Simulation summary

Li<sub>3</sub>TaSSe<sub>3</sub> [R3m] / HLE16 / effective mass of electrons 2.67 m_0